At the r²SCAN level, La<sub>2</sub>Ag<sub>3</sub>InAl<sub>4</sub> in P-4m2 shows a reflectance at a wavelength of 450 nm of 52 %, a reflectance at a wavelength of 550 nm of 53 %, a reflectance at a wavelength of 633 nm of 54 % and a reflectance at a wavelength of 650 nm of 53 %.

According to r²SCAN, Sc<sub>3</sub>Ag<sub>4</sub>Al<sub>2</sub> in C2/m (remark: metallic, and in good metals electrons carry most of the heat) has a ratio of bulk modulus to shear modulus of 2.18, a longitudinal speed of sound of 4.80 km/s, a sound velocity v<sub>T</sub> (shear mode) of 2.56 km/s, an average sound velocity of 2.86 km/s, a Debye characteristic temperature of 320 K and a minimal lattice thermal conductivity (k<sub>min</sub>) of 0.78 W/m·K.